Computed values

NH3 adsorbed on Si-terminated NbSi2(10-12) by detailed balance with unit sticking on optB88-vdW//rev-vdW-DF2 (remark: the same calculation in rev-vdW-DF2 missed its lab check on binding energies) -> log₁₀ of the desorption rate coefficient in s⁻¹ at 200 °C 7.5, log₁₀ of the desorption rate coefficient in s⁻¹ at 300 °C 8.9, log₁₀ of the desorption rate coefficient in s⁻¹ at 400 °C 9.8
Al(N(CH₃)₂)2Cl adsorbed on a (100)-oriented, aluminum-terminated RuAl substrate by detailed balance with unit sticking on r2SCAN+rVV10//rev-vdW-DF2 (remark: the same calculation in rev-vdW-DF2 missed its lab check on binding energies) -> log₁₀ of the desorption rate coefficient in s⁻¹ at 200 °C -14.7, log₁₀ of the desorption rate coefficient in s⁻¹ at 300 °C -8.7, log₁₀ of the desorption rate coefficient in s⁻¹ at 400 °C -4.4
cyclic adsorbate cyclo[CH₂CH₂CH₂CH₂CH₂] on a Rh(111) slab by detailed balance with unit sticking on r2SCAN+rVV10//rev-vdW-DF2 (remark: the same calculation in rev-vdW-DF2 missed its lab check on binding energies; the slab's lower magnetic state isn't used) -> log₁₀ of the desorption rate coefficient in s⁻¹ at 200 °C 7.4, log₁₀ of the desorption rate coefficient in s⁻¹ at 300 °C 8.9, log₁₀ of the desorption rate coefficient in s⁻¹ at 400 °C 9.9
cyclic adsorbate cyclo[CH₂CH₂CH₂CH₂CH₂CH₂] on an Ir(211) slab by detailed balance with unit sticking on optB88-vdW//rev-vdW-DF2 (remark: the same calculation in rev-vdW-DF2 missed its lab check on binding energies) -> log₁₀ of the desorption rate coefficient in s⁻¹ at 200 °C 5.6, log₁₀ of the desorption rate coefficient in s⁻¹ at 300 °C 7.3, log₁₀ of the desorption rate coefficient in s⁻¹ at 400 °C 8.4